Calculated properties

TlCu5V3O13 [P-1] | r2SCAN+U | sizes of spin moments (with spin-orbit coupling, Cu): 0.70 μB
cubic Sr2NiTaO6 [Fm-3m] | r2SCAN+U | sizes of spin moments (with spin-orbit coupling, Ni): 1.24 μB | net spin moment (with spin-orbit coupling): 1.00 μB per formula unit